Calculated properties

Sc5BN6 in R32 | DFT-PBEsol | me* 0.96 m_e
SiGe2N4 in P21/m, +3% biaxial strain in the (010) plane | DFT (LDA) | me* 0.34 m_e